Simulation summary

SrMg5 in F-43m, #216 by WC → calculated band gap 0.00 eV
YCuS2 in P3m1, #156, on the lattice of YCuSe2 by TASK → calculated band gap 2.34 eV
alpha-Li2O by GW (G0W0 from r2SCAN) → calculated band gap 7.60 eV; vs experimental value: band gap 8.0 eV (single crystal)
TiAg5 in P4/mmm by PBEsol+DMFT → calculated band gap 0.00 eV